Task: estimate the r2SCAN+rVV10 result for a bilayer of α-In2Se3-type Al2Te3 (fourfold side down) on α-In2Se3-type Al2Te3 (fourfold side up) with its upper layer shifted 1/6 of the cell's long diagonal from AcBbA AcCbA stacking (sites lettered from the bottom, anions in capitals, AcBbA BaAcB is at 1/3) (remark: not checked against measurements).
Answer: energy relative to AcBbA BaAcB stacking 44.80 meV per unit cell and interlayer spacing between the facing atomic planes 3.931 Å

Q: What does DFT-LDA give for a bilayer of α-In2Se3-type In2Te3 (fourfold side down) on α-In2Se3-type In2Te3 (fourfold side up) midway between AcBbA BaAcB and AcBbA CbBaC stacking (site letters run upward through the stack, cations lowercase and anions uppercase) (remark: not checked against measurements)?
A: The energy relative to AcBbA BaAcB stacking is 21.55 meV per unit cell and the interlayer spacing between the facing atomic planes is 3.264 Å.